Computed values

HSE06 predicts that BrIrTe (Pmmn) has a calculated bandgap of 0.1 eV. PBE predicts that P3UZn3 (P6_3/mmc) has a cell volume per atom of 19 Å3/atom. r2SCAN predicts that RuIrCu2Zn4 (P4/mmm) has a density ρ of 10.91 g/cm³, an energy above the lowest-energy combination of other phases of 50 meV/atom, a cohesive energy (E_coh) of 3.50 eV atom⁻¹ and a total density of states (TDOS) at E_F of 0.39 per eV per atom. r2SCAN predicts that Mn3RhRu2Si3 (Amm2) has a density ρ of 7.51 g/cm³, an energy above the lowest-energy combination of other phases of 7 meV/atom, a cohesive energy (E_coh) of 5.24 eV atom⁻¹ and a total density of states (TDOS) at E_F of 0.42 per eV per atom.